Compound	Symmetry	System	Theory	Remark	Result
4H-SiC	P63mc	Cl on C's site next to a vacancy of C, on the quasi-cubic site of C and the quasi-cubic site of C, net spin 0 μB at charge +3 and 1 μB at charge +2, in a metastable form at charge +3	DFT-HSE06	such energies were too low in their lab check	vertical emission energy if radiative (electron capture at charge +3) 1.53 eV; vertical photoionization energy (electron release from charge +2) 2.74 eV; vertical emission energy if radiative (hole capture at charge +2) 0.40 eV; vertical photoionization energy (hole release from charge +3) 1.61 eV
CaPdIn2	Cmcm	r2SCAN structure, axes a < c < b	r²SCAN + Boltzmann transport with a constant mean free path	not checked against measurements	transverse orbital magnetoresistance Δρ/ρ (averaged over three axes, with field times mean free path at 100 T nm) 2.6 %; transverse orbital magnetoresistance Δρ/ρ (averaged over three axes, with field times mean free path at 1000 T nm) 55 %; longitudinal orbital magnetoresistance Δρ/ρ (averaged over three axes, with field times mean free path at 100 T nm) 0.97 %; longitudinal orbital magnetoresistance Δρ/ρ (averaged over three axes, with field times mean free path at 1000 T nm) 21 %
SiCl3⁻ formation through loss of neutral GeH3 in DEA to gaseous Si(GeH3)Cl3	-	-	ωB97M-V//ωB97X-D3(BJ)	not checked against measurements	thermochemical threshold energy at 0 K 0.14 eV
AbbA BccB-stacked parallel InSe bilayer	-	P_⊥ = 8 GPa, sites bottom → top, anions uppercase	DFT (LDA)	not checked against measurements	valence band maximum relative to the vacuum above -5.510 eV; conduction band minimum relative to the vacuum above -4.693 eV